DFT results

Within HSE06, purple gold (Al2Au) (+1% uniaxial strain along [110]) is found to have a calculated band gap Eg of 0.00 eV. When unstrained Al2Au (Fm-3m) is measured, the band gap is 0 eV (a metal, no gap).
Ni4Y3Ge4 in Immm, No. 71 was studied in PBEsol, where its cell volume per atom equals 16.3 Å3/atom.
In5Ag in I4/mcm, No. 140 was studied in HSE06, where its cell volume per atom equals 25.2 Å3/atom.
FeBr4 in I-42m was studied in rVV10, where its DOS within ~0.2 eV of EF equals 0.838 states/eV per atom, its electron spin polarization in an energy window around EF equals 99.63 %, its shear modulus (VRH average) equals 3.70 GPa, its E_VRH equals 10.27 GPa, its elastic constant C11 equals 17.28 GPa and its elastic constant C12 equals 13.13 GPa.